Calculated properties

Calculations on tetragonal Al₃Nb [I4/mmm] (D022 structure, in shear on (110) along [1-10], other stresses relaxed) with DFT (r2SCAN) yield a lowest phonon frequency (over a small supercell's wavevectors without the translations, negative if imaginary, at 14% shear strain) of 3.35 THz and a lowest phonon frequency (over a small supercell's wavevectors without the translations, negative if imaginary, at 17.5% shear strain) of 1.42 THz. With DFT (r2SCAN), we obtain for Ag [Fm-3m] (in shear on (110) along [001], other stresses relaxed) a lowest phonon frequency (over a small supercell's wavevectors without the translations, negative if imaginary, at 14% shear strain) of 1.00 THz. Calculations on cubic BAs [F4̄3m] (in shear on (110) along [1-10], other stresses relaxed) with DFT (r2SCAN) yield a lowest phonon frequency (over a small supercell's wavevectors without the translations, negative if imaginary, at 35% shear strain) of 3.85 THz. Calculations on cubic GaSb [F4̄3m] (in tension along [211], other stresses relaxed) with DFT (r2SCAN) yield a lowest phonon frequency (over a small supercell's wavevectors without the translations, negative if imaginary, at 17.5% tensile strain) of 1.54 THz. Calculations on Rh2Si [Pnma] (Co2Si-type structure, axes b < a < c, in shear on (010) along [100], other stresses relaxed) with DFT (r2SCAN) yield a lowest phonon frequency (of the zone-centre optical modes, negative if imaginary, at 12.2% shear strain) of 2.31 THz. With DFT (r2SCAN), we obtain for cubic AlCo [Pm3̄m] (in shear on (110) along [001], other stresses relaxed) (remark: run without spin, though a magnetic state lies lower at the highest stress) a lowest phonon frequency (over a small supercell's wavevectors without the translations, negative if imaginary, at 24.5% shear strain) of 1.51 THz.